| formula | symmetry | method | energy of formation [eV per atom] |
|---|---|---|---|
| Bi4Ag4Ba3 | Immm, #71 | r2SCAN+rVV10 | -0.64 |
| BiGeTe3 | P-31m, #162 | r2SCAN+rVV10 | -0.19 |
| Mg5BaGe3 | Pnma, #62 | DFT (r2SCAN) | -0.45 |
| Mo9Hf3N16 | P2/m, #10 | DFT (r2SCAN) | -0.94 |